{"compound": "chalcopyrite AgGaS2", "space_group": "No. 122", "experimental value": "formation enthalpy -0.7846 eV/atom (298 K, EMF)", "method": "MS2", "E_f [eV per atom]": -0.49}
{"compound": "chalcopyrite ZnGeAs2", "space_group": "I-42d", "experimental value": "formation enthalpy -73.2 kJ/mol", "method": "optB88-vdW", "E_f [eV per atom]": -0.17}